Calculated properties

* trigonal Sr$_{2}$OF$_{2}$ (#156): r2SCAN, of the electrons alone, at long wavelengths optical refractive index 1.658, birefringence Δn 0.013
* perovskite lanthanum lutetium oxide: r2SCAN, of the electrons alone, at long wavelengths optical refractive index 2.090, birefringence Δn 0.053
* tetragonal NaB$_{5}$C (#139): r2SCAN, of the electrons alone, at long wavelengths optical refractive index 2.385, birefringence Δn 0.096
* cubic InPtPa (#216): r2SCAN, of the electrons alone optical refractive index 6.503, birefringence Δn 0.000